Simulation summary

At the hybrid DFT (HSE06) level, CdHgZn2Te4 in P3m1, no. 156 shows a formation energy of -0.51 eV per atom.

At the hybrid DFT (HSE06) level, LaPbO2Cl in P21/m shows a formation energy of -2.42 eV per atom.

According to DFT-LDA, Tl2TeS4 in I4/m, no. 87 (remark: doubtful: it includes the strain energy of another functional's geometry) has a formation energy of -0.11 eV per atom.

According to hybrid DFT (HSE06), YTi2 in R-3m, no. 166 has a formation energy of 0.31 eV per atom.

According to SCAN+rVV10, Ba6InGaO10 in I-42m, no. 121 has a formation energy of -2.51 eV per atom.

According to DFT (PBEsol), SnSiGe2 in Pmm2 has a formation energy of 0.08 eV per atom.

At the DFT (r2SCAN) level, Al3Ga5C2O8 in P1, no. 1 shows a formation energy of -1.90 eV per atom.

At the r2SCAN+D3(BJ) level, Bi3InSe6 in R3m shows a formation energy of -0.49 eV per atom.

At the hybrid DFT (HSE06) level, MoNb2TaC4 in Pmmm, no. 47 (remark: doubtful: it includes the strain energy of another functional's geometry) shows a formation energy of -0.48 eV per atom.

According to MS1, Si3Sb4 in Fd-3m, no. 227 has a formation energy of 0.49 eV per atom.

At the MACE-MPA-0 (machine-learned potential) level, MgZn4S4Te in R3m, no. 160 shows a formation energy of -0.83 eV per atom.

At the DFT (PBEsol) level, In4GaN5 in I-4, no. 82 (remark: doubtful: two programs disagree under PBEsol) shows a formation energy of -0.09 eV per atom.

At the LAK level, Hf2TiSe6 in C2/m, no. 12 (remark: doubtful: it includes the strain energy of another functional's geometry) shows a formation energy of -1.37 eV per atom.

According to SOGGA11, ZrTa3Si2Ge2Te4 in Fmm2, no. 42 (remark: doubtful: it includes the strain energy of another functional's geometry) has a formation energy of -0.53 eV per atom.

At the DFT (r2SCAN) level, AuSnSb in P213 shows a formation energy of -0.10 eV per atom.

According to MS1, Ba2GaTaO6 in Fm-3m, no. 225 has a formation energy of -2.83 eV per atom.

At the hybrid DFT (HSE06) level, ZnIn2PbCl6 in R3, no. 146 shows a formation energy of -1.06 eV per atom.

According to DFT (PBEsol), ScGaCu2O4 in P-3m1, no. 164 (SL with (m, n) = (1, 1)) has a formation energy of -1.90 eV per atom.

According to DFT (r2SCAN), MgBeCu2F8 in P-1, no. 2 has a formation energy of -2.65 eV per atom.

At the DFT-LDA level, delta′-niobium nitride in P63/mmc, no. 194 shows a formation energy of -1.59 eV per atom. In experiments on NbN (phase not stated), the formation enthalpy is -235.1 kJ/mol (298 K).

According to r2SCAN+rVV10, CdHg2MnS4 in Cm, no. 8 (remark: not the ground state; doubtful: it includes the strain energy of another functional's geometry) has a formation energy of -0.62 eV per atom.

According to DFT (PBEsol), In2PSb in P3m1, no. 156 has a formation energy of -0.08 eV per atom.

According to RPA@r2SCAN, TiTaNiAu in P4mm, no. 99 has a formation energy of -0.31 eV per atom.

At the SOGGA level, LaY2Cu3O6 in C2/m, no. 12 (remark: doubtful: it includes the strain energy of another functional's geometry) shows a formation energy of -2.33 eV per atom.

At the DFT (r2SCAN) level, MgGeZn2SO3 in Pmm2 shows a formation energy of -1.45 eV per atom.

According to DFT (PBEsol), Cu2Ga2SeSTe2 in C2 has a formation energy of -0.35 eV per atom.

According to SevenNet-l3i5 (machine-learned potential), Ge4Se3Te in Cmmm, no. 65 has a formation energy of -0.17 eV per atom.

According to PET-OMat-S (machine-learned potential), MgZn2Sb2 in P-3m1 has a formation energy of -0.11 eV per atom.

According to WC, BaSrGa4 in P6/mmm, no. 191 (remark: doubtful: it includes the strain energy of another functional's geometry) has a formation energy of -0.51 eV per atom.

At the hybrid DFT (HSE06) level, CuIn4P4Se in R3m, no. 160 shows a formation energy of -0.26 eV per atom.

At the r2SCAN+D3(BJ) level, ZrSSe in P3m1, no. 156 shows a formation energy of -1.73 eV per atom.

At the WC level, Sc3CoAl3SiGe in P-6, no. 174 shows a formation energy of -0.77 eV per atom.